DFT results

crystal & symmetry & case & theory & theoretical E_gap [eV] \\
\hline
ordered Ge0.75Si0.25O2 & No. 12 & under uniaxial strain of -2.4% in the [100] direction, other dimensions fixed & hybrid DFT (HSE06) & 4.63 \\
In2GaAlN4 & P3m1 & +1.5% biaxial strain in the (11-20) plane & PBE+D3 & 0.36 \\
zirconium tantalum silicide ZrTa3Si4 & No. 36 & - & DFT (r2SCAN) & 0.00 \\
ordered CdS0.5Te0.25Se0.25 & No. 6 & 46% unlike-species pairs, Pm ordering & DFT (LDA) & 0.28 \\